Q: What does r²SCAN+rVV10 give for MoCl5 adsorbed on a full inhibitor layer of dichlorodimethylsilane (bound by SiMe2Cl2 → SiC2H6* + 2 Cl*; 2.0 per nm²) on W(110) (clean surface) (surface cell area 1.48 nm²) (remark: the inhibitors move aside, over an unknown barrier)?
A: The shortest distance from the molecule's Mo to an inhibitor's Cl is 2.63 Å, the shortest distance from the molecule's Cl to the surface's W is 2.45 Å, the height of the precursor's Mo above the undisturbed layer's top heavy atom is 0.0 Å and the net Bader charge of the adsorbed molecule is -1.25 e.